Computed values

PET-MAD-S 1.6 (machine-learned potential) predicts that NaIn2 intermetallic (P63/mmc) (remark: without LO-TO splitting) has a highest Γ-point phonon frequency of 168 cm-1.
PBEsol gives MgSe2TeZn2 (P3m1) (remark: without LO-TO splitting) a highest Γ-point phonon frequency of 282 cm-1.
PET-OMAD-S (machine-learned potential) gives chalcopyrite AgAlS2 (I-42d) (remark: without LO-TO splitting) a highest Γ-point phonon frequency of 432 cm-1.
PET-OMAD-S (machine-learned potential) predicts that thortveitite-type O7Sc2Si2 (remark: without LO-TO splitting) has a highest Γ-point phonon frequency of 1128 cm-1.
revPBE predicts that hcp Hf (P63/mmc) (at 4 GPa) (remark: without LO-TO splitting) has a highest Γ-point phonon frequency of 114 cm-1.
PBEsol gives LiNbO2 (P63/mmc) (remark: without LO-TO splitting) a highest Γ-point phonon frequency of 706 cm-1.
PET-OMat-S (machine-learned potential) predicts that TiAgRu2 intermetallic (I-4m2) (remark: without LO-TO splitting) has a highest Γ-point phonon frequency of 213 cm-1.
PET-OMAD-S (machine-learned potential) gives D022 Al3Ta (-3.6% biaxial strain in the (110) plane, other dimensions held) (remark: without LO-TO splitting) a highest Γ-point phonon frequency of 416 cm-1.
PET-OMAD-S (machine-learned potential) predicts that YAl2 intermetallic (Fd-3m) (remark: without LO-TO splitting) has a highest Γ-point phonon frequency of 384 cm-1.
PBEsol gives the titanium niobium nitride TiNb2N3 (P-6m2) (remark: without LO-TO splitting) a highest Γ-point phonon frequency of 633 cm-1.
PET-MAD-S 1.6 (machine-learned potential) gives CsCl-type GaRu (+2% biaxial strain in the (110) plane, other dimensions held) (remark: without LO-TO splitting) a highest Γ-point phonon frequency of 202 cm-1.
PBEsol gives ordered Sc0.5In0.5N (R3m) (remark: without LO-TO splitting) a highest Γ-point phonon frequency of 587 cm-1.
PBEsol gives the sodium yttrium oxide NaYO2 (R-3m) (remark: without LO-TO splitting) a highest Γ-point phonon frequency of 475 cm-1.
PBEsol gives Hf2N2S (P-3m1) (at 3 GPa) (remark: without LO-TO splitting) a highest Γ-point phonon frequency of 640 cm-1.
PBEsol predicts that Pt3Ni2 intermetallic (P-3m1) (remark: without LO-TO splitting) has a highest Γ-point phonon frequency of 268 cm-1.
PET-OMat-S (machine-learned potential) predicts that Nb3Ru2Al intermetallic (P4/mmm) (remark: without LO-TO splitting) has a highest Γ-point phonon frequency of 289 cm-1.